{"formula": "Sc5InN6 (100) surface", "sg": "C2/m, no. 12", "case": "t_film = 14.4 Å", "xc": "SevenNet-l3i5 (machine-learned potential)", "surface energy [J/m²]": 2.46}
{"formula": "bcc elemental iron (111) surface", "case": "t_film = 7.4 Å", "xc": "GGA-PBEsol", "remark": "doubtful: it includes the strain energy of another functional's geometry", "surface energy [J/m²]": 3.10, "experiment": "Fe (Im-3m): mean surface energy = 2.1 J/m² (generally measured just below the melting point)"}
{"formula": "MnP-type nickel monosilicide (100) surface", "sg": "Pnma, no. 62", "case": "t_film = 7.7 Å", "xc": "GGA-PBE", "remark": "doubtful: it includes the strain energy of another functional's geometry", "surface energy [J/m²]": 2.13}
{"formula": "B19 Mg0.5Cd0.5 (110) surface", "case": "t_film = 8.2 Å", "xc": "GGA-PBEsol", "remark": "doubtful: it includes the strain energy of another functional's geometry", "surface energy [J/m²]": 0.66}
{"formula": "beta-cobalt metal (001) surface", "case": "t_film = 20.8 Å", "xc": "EAM (force field)", "surface energy [J/m²]": 2.47, "experiment": "Co (Fm-3m): mean surface energy = 2.282 J/m² (high temperature, near melting point)"}
{"formula": "Pt5NiSi3", "sg": "Amm2", "case": "(010) surface, 5.6 Å film", "xc": "r²SCAN", "remark": "doubtful: it includes the strain energy of another functional's geometry", "surface energy [J/m²]": 1.68}
{"formula": "vanadium(III) nitride (VN)", "sg": "P63/mmc, no. 194", "case": "(11-20) facet, t_film = 6.9 Å", "xc": "PET-MAD-S 1.6 (machine-learned potential)", "surface energy [J/m²]": 3.11}
{"formula": "Ni2InSb (010) surface", "sg": "Pmn21, no. 31", "case": "t_film = 6.1 Å", "xc": "GGA-PBEsol", "surface energy [J/m²]": 1.10}
{"formula": "CoCuAl2 (110) surface", "sg": "P4/mmm, no. 123", "case": "t_film = 10.1 Å", "xc": "r²SCAN", "remark": "doubtful", "surface energy [J/m²]": 1.68}
{"formula": "chromium(III) nitride (CrN)", "sg": "P-6m2, no. 187", "case": "(11-20) facet, t_film = 6.6 Å", "xc": "PET-OMat-S (machine-learned potential)", "surface energy [J/m²]": 2.49}
{"formula": "rutile GeO2", "sg": "P42/mnm", "case": "(100) surface, 8.9 Å film", "xc": "PET-MAD-S 1.6+D3(BJ) (machine-learned potential)", "surface energy [J/m²]": 1.38}
{"formula": "TiNiSi2 (100) surface", "sg": "Pmn21, no. 31", "case": "t_film = 7.6 Å", "xc": "PET-OMat-S (machine-learned potential)", "surface energy [J/m²]": 1.40}
{"formula": "Cd2ZnTe3", "sg": "P3m1", "case": "(11-20) surface, 4.6 Å film", "xc": "GGA-PBE", "surface energy [J/m²]": 0.15}
{"formula": "CoPdSi2 (001) surface", "sg": "P21, no. 4", "case": "t_film = 13.8 Å", "xc": "GGA-PBEsol", "surface energy [J/m²]": 1.48}
{"formula": "γ-CuI", "sg": "F-43m", "case": "(110) surface, 8.4 Å film", "xc": "GGA-PBEsol", "surface energy [J/m²]": 0.16}
{"formula": "delta-titanium(III) nitride (001) surface", "case": "t_film = 8.5 Å", "xc": "GGA-PBE", "surface energy [J/m²]": 1.30}
{"formula": "CeFe2Si2 (101) surface", "sg": "I4/mmm, no. 139", "case": "t_film = 10.9 Å", "xc": "PET-OMat-S (machine-learned potential)", "surface energy [J/m²]": 2.02}
{"formula": "fcc iridium (001) surface", "case": "t_film = 5.8 Å", "xc": "MACE-MPA-0 (machine-learned potential)", "surface energy [J/m²]": 2.89}
{"formula": "Pt3Al", "sg": "I4/mcm", "case": "(101) surface, 8.9 Å film", "xc": "GGA-PBE", "remark": "doubtful: it includes the strain energy of another functional's geometry", "surface energy [J/m²]": 1.64}
{"formula": "ordered Sc0.5Ga0.5N (11-20) surface", "sg": "R-3m, no. 166", "case": "t_film = 9.3 Å", "xc": "DFT-LDA", "remark": "doubtful: it includes the strain energy of another functional's geometry", "surface energy [J/m²]": 2.44}
{"formula": "beta-copper monochloride (10-10) surface", "case": "t_film = 6.6 Å", "xc": "PET-OMAD-S+D3(BJ) (machine-learned potential)", "remark": "doubtful: the cells may differ in a second way, such as a distortion that only some of them made, so their differences needn't come from the stated change", "surface energy [J/m²]": 0.28}
{"formula": "Ga2AlAs2Sb (010) surface", "sg": "Cm, no. 8", "case": "t_film = 8.4 Å", "xc": "r²SCAN", "remark": "doubtful: it includes the strain energy of another functional's geometry", "surface energy [J/m²]": 0.67}
{"formula": "cotunnite-type CaH2", "sg": "Pnma", "case": "(010) surface, 3.5 Å film", "xc": "PET-MAD-S 1.6+D3(BJ) (machine-learned potential)", "surface energy [J/m²]": 0.78}
{"formula": "TiWC", "sg": "P3m1", "case": "(11-20) surface, 7.5 Å film", "xc": "DFT-LDA", "remark": "doubtful: it includes the strain energy of another functional's geometry", "surface energy [J/m²]": 3.75}
{"formula": "CoCu (11-20) surface", "sg": "P-6m2, no. 187", "case": "t_film = 7.4 Å", "xc": "GGA-PBE", "remark": "doubtful: it includes the strain energy of another functional's geometry", "surface energy [J/m²]": 2.37}
{"formula": "RuIr5 (010) surface", "sg": "C2/m, no. 12", "case": "t_film = 4.0 Å", "xc": "DFT-LDA", "surface energy [J/m²]": 3.52}
{"formula": "AuTeI (001) surface", "sg": "P21/c, no. 14", "case": "t_film = 7.1 Å", "xc": "r²SCAN", "surface energy [J/m²]": 0.15}
{"formula": "Si3CGe2 (100) surface", "sg": "I-4m2, no. 119", "case": "t_film = 3.6 Å", "xc": "GGA-PBE", "surface energy [J/m²]": 0.75}
{"formula": "GeSi2N4 (010) surface", "sg": "P21/m, no. 11", "case": "t_film = 4.4 Å", "xc": "PBE+D3(BJ)", "remark": "doubtful: it includes the strain energy of another functional's geometry", "surface energy [J/m²]": 2.83}
{"formula": "InGaN2", "sg": "I-42d", "case": "(110) surface, 6.8 Å film", "xc": "DFT-LDA", "remark": "doubtful: it includes the strain energy of another functional's geometry", "surface energy [J/m²]": 1.74}
{"formula": "strontium boride (SrB6)", "sg": "Pm-3m, no. 221", "case": "(110) facet, t_film = 5.9 Å", "xc": "GGA-PBEsol", "surface energy [J/m²]": 2.97}
{"formula": "HfTiN (010) surface", "sg": "Cmmm, no. 65", "case": "t_film = 3.8 Å", "xc": "GGA-PBE", "surface energy [J/m²]": 2.46}